{"formula": "gaseous CoCl2(C2H4)", "case": "name: dichloro(ethylene)cobalt", "xc": "CCSD(T)//ωB97X-D3(BJ)", "remark": "not checked against measurements; a ground state's spin is unsure", "adiabatic ionization energy [eV]": 9.35}
{"formula": "gaseous CF2CFCF2CF2", "xc": "ωB97M-V//ωB97X-D3(BJ)", "remark": "not checked against measurements", "adiabatic ionization energy [eV]": 8.59}
{"formula": "gaseous SI", "case": "name: sulfur monoiodide", "xc": "PBE0-D3(BJ)//ωB97X-D3(BJ)", "adiabatic ionization energy [eV]": 8.97}
{"formula": "gaseous CH3CH(CH2)OH", "xc": "ωB97M-V//ωB97X-D3(BJ)", "remark": "not checked against measurements", "adiabatic ionization energy (the cation is rearranged) [eV]": 5.65}
{"formula": "gaseous NiI", "case": "name: nickel monoiodide", "xc": "r²SCAN-D4//ωB97X-D3(BJ)", "remark": "not checked against measurements; the double hybrid and the other functionals disagree; includes a large, rough spin-orbit shift; a ground state's spin is unsure", "adiabatic ionization energy [eV]": 8.12}
{"formula": "gaseous GaMe2(C2H4)", "case": "name: (ethylene)dimethylgallium", "xc": "ωB97M-V//ωB97X-D3(BJ)", "remark": "not checked against measurements", "adiabatic ionization energy [eV]": 5.85}
{"formula": "gaseous Mo(CO)5", "case": "name: pentacarbonylmolybdenum", "xc": "B2GP-PLYP-D3(BJ)//ωB97X-D3(BJ)", "remark": "this method's mean absolute error is over its lab check's limit", "adiabatic ionization energy [eV]": 8.41}
{"formula": "gaseous Si(SiH3)", "case": "name: (silyl)silicon", "xc": "B2GP-PLYP-D3(BJ)//ωB97X-D3(BJ)", "adiabatic ionization energy [eV]": 7.60}
{"formula": "gaseous ReO2", "case": "name: rhenium dioxide", "xc": "ωB97M-V//ωB97X-D3(BJ)", "remark": "not checked against measurements; a ground state's spin is unsure", "adiabatic ionization energy [eV]": 9.34}
{"formula": "gaseous InCl2(OSiH3)", "case": "name: dichloro(siloxo)indium", "xc": "r²SCAN-D4//ωB97X-D3(BJ)", "remark": "not checked against measurements; the ion is at best metastable", "adiabatic ionization energy [eV]": 9.70}
{"formula": "gaseous CoH2F", "case": "name: fluorodihydridocobalt", "xc": "r²SCAN-D4//ωB97X-D3(BJ)", "remark": "not checked against measurements; a ground state's spin is unsure; a species has a lower, rearranged form", "adiabatic ionization energy (the cation is rearranged) [eV]": 7.49, "vertical electron affinity [eV]": 1.41}
{"formula": "gaseous RuMe", "case": "name: methylruthenium", "xc": "r²SCAN-D4//ωB97X-D3(BJ)", "remark": "not checked against measurements; a ground state's spin is unsure", "adiabatic ionization energy [eV]": 7.46}
{"formula": "gaseous SnF3(OH2)", "case": "name: aquatrifluorotin", "xc": "ωB97M-V//ωB97X-D3(BJ)", "remark": "not checked against measurements", "adiabatic ionization energy [eV]": 8.28}
{"formula": "gaseous B(NEt2)", "case": "name: (diethylamido)boron", "xc": "ωB97M-V//ωB97X-D3(BJ)", "remark": "not checked against measurements", "adiabatic ionization energy [eV]": 8.02}
{"formula": "gaseous ZrF3", "case": "name: zirconium trifluoride", "xc": "CCSD(T)//ωB97X-D3(BJ)", "remark": "not checked against measurements", "adiabatic ionization energy [eV]": 7.93, "vertical electron affinity [eV]": 1.09, "adiabatic electron affinity [eV]": 1.12, "anion vertical detachment energy [eV]": 1.18}
{"formula": "gaseous SnMe2(GeH3)", "case": "name: (germyl)dimethyltin", "xc": "ωB97M-V//ωB97X-D3(BJ)", "remark": "not checked against measurements", "adiabatic ionization energy [eV]": 6.41}
{"formula": "gaseous PtBr", "case": "name: platinum monobromide", "xc": "B2GP-PLYP-D3(BJ)//ωB97X-D3(BJ)", "remark": "not checked against measurements", "adiabatic ionization energy [eV]": 9.32}
{"formula": "gaseous BMe2(NSi2H6)", "case": "name: (disilylamino)dimethylborane", "xc": "CCSD(T)//ωB97X-D3(BJ)", "remark": "not checked against measurements", "adiabatic ionization energy [eV]": 9.04}
{"formula": "gaseous ReO", "case": "name: rhenium monoxide", "xc": "ωB97M-V//ωB97X-D3(BJ)", "remark": "not checked against measurements; a ground state's spin is unsure; lacks the spin-orbit correction", "adiabatic ionization energy [eV]": 8.53, "vertical electron affinity [eV]": 1.61, "adiabatic electron affinity [eV]": 1.71}
{"formula": "gaseous WCl5(NHMe)", "case": "name: pentachloro(methylamido)tungsten", "xc": "ωB97M-V//ωB97X-D3(BJ)", "remark": "not checked against measurements; the ion is at best metastable", "adiabatic ionization energy [eV]": 8.96}
{"formula": "gaseous GaH(NMe2)2", "case": "name: bis(dimethylamido)hydridogallium", "xc": "PBE0-D3(BJ)//ωB97X-D3(BJ)", "remark": "not checked against measurements", "adiabatic ionization energy [eV]": 7.30}
{"formula": "gaseous GeH2Br2", "case": "name: dibromogermane", "xc": "CCSD(T)//ωB97X-D3(BJ)", "remark": "not checked against measurements", "adiabatic ionization energy [eV]": 10.18, "adiabatic electron affinity [eV]": 1.18, "anion vertical detachment energy [eV]": 2.89}
{"formula": "gaseous TaCl5(NH3)", "case": "name: amminepentachlorotantalum", "xc": "ωB97M-V//ωB97X-D3(BJ)", "remark": "not checked against measurements", "adiabatic ionization energy [eV]": 9.79, "vertical electron affinity [eV]": 2.12, "adiabatic electron affinity [eV]": 2.44, "anion vertical detachment energy [eV]": 2.72}
{"formula": "gaseous AgI", "case": "name: silver monoiodide", "xc": "PBE0-D3(BJ)//ωB97X-D3(BJ)", "remark": "not checked against measurements; includes a large, rough spin-orbit shift", "adiabatic ionization energy [eV]": 8.62}